formula  space group  case  functional  result  experimental value
ZrSe$_{2}$  P2$_{1}$/m  same cell size and shape as ZrS$_{2}$  HISS  theoretical electronic band gap 1.15 eV  unstrained ZrSe2 (1T, P-3m1): band gap 1.1 eV
PrAuGe  P6$_{3}$mc  -  PET-OMat-S (machine-learned potential)  volume 23.3 Å3/atom  -
SnTaNbO$_{6}$  Cm  biaxially strained by -0.5% in the (001) plane  HSE  theoretical electronic band gap 3.38 eV  -
Al5P2AsBi2  C2  -  r²SCAN  volume 25.0 Å3/atom  -